We ran ωB97M-V/SMD//B3LYP-D4 on Ge–H bond cleavage in the germanium cluster model GeH(GeH3)2-H by NH2O⁻ in aqueous solution (with 3 extra water molecules treated explicitly, 1 mol L⁻¹ etchant, direct pathway involving no adduct) (remark: this method missed its lab check; ωB97M-V's barriers for Ge and SiGe are far above those from measured etch rates) and found that its Gibbs free energy barrier at 25 °C (largest rise from the reactants or any preceding minimum) is 126.0 kJ/mol, its log10(k_Eyring/s⁻¹) per bond at 25 °C with 1 mol/L etchant is -9.3 and its log_10 of the per-bond second-order Eyring rate constant (M⁻¹ s⁻¹) at 25 °C in the dilute limit is -9.3.

When Si–N bond rupture upon HF attack on the silicon nitride model compound Si(NHSiH3)3-NH2 in aqueous media (plus 3 explicit H2O, etchant conc. 1 M, proceeding associatively) is calculated with DLPNO-CCSD(T)/CBS//B3LYP-D4 plus ωB97M-V/SMD solvation (remark: this method missed its lab check; ωB97M-V's Si-N barriers are far below those from measured etch rates), the Gibbs free energy barrier at 25 °C (largest rise from the reactants or any preceding minimum) is 23.2 kJ/mol and the log10(k_Eyring/s⁻¹) per bond at 25 °C with 1 mol/L etchant is 8.7.

We ran ωB97M-V/C-PCM//B3LYP-D4 on aqueous acid attack by H3O⁺ on cluster-modeled SiCN (Si(CH2SiH3)(OH)2-NHSiH3) with hydrolytic Si-N bond rupture (plus 3 explicit H2O, etchant conc. 1 M, proceeding associatively) (remark: this method missed its lab check; ωB97M-V's Si-N barriers are far below those from measured etch rates) and found that its Gibbs free energy barrier at 25 °C (largest rise from the reactants or any preceding minimum) is 44.0 kJ/mol and its log10(k_Eyring/s⁻¹) per bond at 25 °C with 1 mol/L etchant is 5.1.

When the aqueous cleavage of the Si-Ge bond of Si(OSiH3)(GeH3)2-GeH3 (a cluster model of SiGe under its native oxide) by water (+3 explicit H2O, pure H2O, direct, no adduct) is calculated with ωB97M-V/SMD//B3LYP-D4 (remark: this method missed its lab check; ωB97M-V's barriers for Ge and SiGe are far above those from measured etch rates), the Gibbs free energy barrier at 25 °C (largest rise from the reactants or any preceding minimum) is 86.2 kJ/mol and the log10 of the Eyring rate constant per bond (s⁻¹) in pure water at 25 °C is -2.3.